Computed values

HSE06+D3(BJ)//r²SCAN+rVV10 gives Mo_6 supported on CH₃-passivated Si(111), every top-layer Si atom capped by a single CH₃ (lowest form found, unreacted with the surface) (remark: the same calculation in r2SCAN+rVV10 missed its lab check; rests on an intact structure that is metastable against reacting with the surface) an average energy per atom needed to remove all atoms of the cluster from the surface to vacuum as free atoms of 2.59 eV and a fragmentation energy, N → 4 + 2 atoms, both fragments adsorbed of 4.69 eV.
PBEsol predicts that a 4-atom Sb cluster on a free monolayer of MoS2, with one top S in 16 missing (lowest form found, unreacted with the surface) (remark: the same calculation in r2SCAN+rVV10 missed its lab check; a cluster changed between flat and heaped in this method; the flat form isn't level) has an average energy per atom needed to remove all atoms of the cluster from the surface to vacuum as free atoms of 2.93 eV.
RPBE gives a 3-atom Pd cluster on bare TiN(111), ending in Ti (lowest form found, unreacted with the surface) (remark: the same calculation in r2SCAN+rVV10 missed its lab check; the slab's magnetism may be an artefact) an average energy per atom needed to remove all atoms of the cluster from the surface to vacuum as free atoms of 4.06 eV.
HSE06+D3(BJ)//r²SCAN+rVV10 predicts that a supported Mo cluster of 4 atoms on α-SiO₂(101) (cristobalite) with 4.9 single SiOH/nm² (lowest form found, unreacted with the surface) (remark: the same calculation in r2SCAN+rVV10 missed its lab check; may include a change of the surface itself; rests on an intact structure that is metastable against reacting with the surface; the flat form isn't level) has an average energy per atom needed to remove all atoms of the cluster from the surface to vacuum as free atoms of 2.34 eV and a fragmentation energy, N → 2 + 2 atoms, both fragments adsorbed of 2.36 eV.